* Au2GaSn2 [Cmc21], (010) surface, 13.0 Å film: DFT-r2SCAN surface energy 0.64 J/m²
* As3SSn4 [#65], neutral point defect B_i, 32 atoms per supercell: v2-sregTM density of states N(E) averaged over approximately EF ± 0.4 eV 0.370 states/eV per atom
* CoPtNi2Al2 [P4mm], Zn substituting for Co, 1 in 4: DFT-r2SCAN substitution energy -0.02 eV
* 2H-niobium disulfide: MS2 density of states N(E) averaged over approximately EF ± 0.4 eV 0.694 states/eV per atom
* CHf4N3(11-20) surface [#164], 7.9-Å-thick slab: DFT-r2SCAN mean nearest-neighbour distance 2.155 Å, separation of the film's two opposite outermost atomic planes 6.312 Å, shortest interatomic contact 2.061 Å
* Br6Na3V [#5]: DFT-PBEsol E_form -1.38 eV atom⁻¹
* Bi2S3Sb4Te6 [#8], 2D form, 2 ML: HLE16 (remark: doubtful) EA 5.48 eV
* ordered Ba0.75Ca0.25Te [#65]: DFT-r2SCAN E_form -2.04 eV atom⁻¹
* C6Nb2Ta3Ti [#2], neutral point defect Vac_C (next to 2 Nb, 3 Ta and 1 Ti), 24 atoms per supercell: DFT-PBEsol density of states N(E) averaged over approximately EF ± 0.4 eV 0.327 states/eV per atom
* CoCuS2(11-20) surface [#166], 14.9-Å-thick slab: TM (remark: doubtful: it includes the strain energy of another functional's geometry) surface energy 0.91 J/m²
* molybdenum dinitride(11-20) surface [#187], 14.4-Å-thick slab: DFT-PBEsol WF 3.40 eV
* Zr3O [R-3c], W substituting for Zr, 16.7% W: optB88-vdW density of states N(E) averaged over approximately EF ± 0.4 eV 0.698 states/eV per atom
* AsBiIn2(110) surface [#122], 6.9-Å-thick slab: DFT-PBEsol IP 4.48 eV
* AgAuGa2Se4 [#82]: PET-OMat-S+D3(BJ) (machine-learned potential) E_form -0.34 eV atom⁻¹
* orthorhombic yttrium chromite(001) surface, 7.8-Å-thick slab: DFT-r2SCAN (remark: not the ground state) IP 4.59 eV
* Ag4BiIn [#216], neutral point defect In_Bi, 24 atoms per supercell: mBJ calculated energy gap between occupied and unoccupied states 0.000 eV
* ordered In0.5Ga0.5N [#38], neutral point defect Vac_Ga (site 2 of 2), 32 atoms per supercell: DFT (LDA) net spin magnetic moment per cell 2.974 Bohr magnetons, highest spin moment of any atom 0.753 Bohr magnetons
* C4NbTa2V [#119], neutral point defect Va_Nb, vs. pure elements, 32 atoms/cell: DFT-PBEsol formation enthalpy 4.98 eV
* GeNb8(100) surface [#69], 9.2-Å-thick slab: DFT-r2SCAN surface energy 2.14 J/m²
* LiI [Fm-3m], (110) surface, 10.5 Å film: r²SCAN+rVV10 IP 5.98 eV; vs lab value: LiI (Fm-3m): ionisation energy = 7.3 eV (photoemission threshold)
* AgCuSb [P4/nmm], Si substituting for Sb, 1 in 8: r²SCAN+SOC density of states N(E) averaged over approximately EF ± 0.4 eV 0.316 states/eV per atom
* BiRhS2 [#166], point defect Se_S, 1 of 14 replaced: SevenNet-0 (machine-learned potential) substitution energy -0.73 eV
* Co5MoTi6 [#71], point defect Hf_Ti (8-fold site), 1 of 12 replaced: DFT-r2SCAN density of states N(E) averaged over approximately EF ± 0.4 eV 0.553 states/eV per atom, electron spin polarization in an energy window around EF 54.40 %, net spin magnetic moment per cell 6.149 Bohr magnetons, highest spin moment of any atom 1.242 Bohr magnetons
* Ti2NbAl3 [Cmmm], (100) surface, 9.9 Å film: MS-PBEl WF 3.96 eV